OH-terminated α-cristobalite SiO2(101) with 4.9 single Si-OH groups per nm², band of the O-H stretch of hydrogen-bonded OH bonded to Si (one mode per cell) at the reacting site after the step Hf-O-H* + Ti(OMe)4 → Hf-O-Ti(OMe)3* + MeOH (earlier: HfCl4 binds at O-H and loses Cl as HCl, then H2O replaces the grafted group's Cl with OH, releasing HCl (three times)), 1.6 nm² cell by r2SCAN+rVV10 (remark: such values missed their lab check in r2SCAN+rVV10; the product may have lower forms; rough for a hydrogen-bonded group) => anharmonic wavenumber ν̃_anh (Morse approximation) 2777 cm⁻¹